First-principles data

Q: What does TASK give for oxygen vacancy with incorporated nitrogen near the interface of amorphous SiO2 on amorphous InGaZnO4, model 2 (2.3 Å into the amorphous InGaZnO4 from interface 1) (remark: one site in one model; the glass itself may hold the carrier; the defect moves or rebonds away from this site; includes a wider rearrangement of the stack; an unsure charge correction; the same calculation in HSE06 missed its lab check)?
A: The trap energy ET − EV for the +5/+1 transition, with respect to the a-InGaZnO4 valence band is 0.88 eV.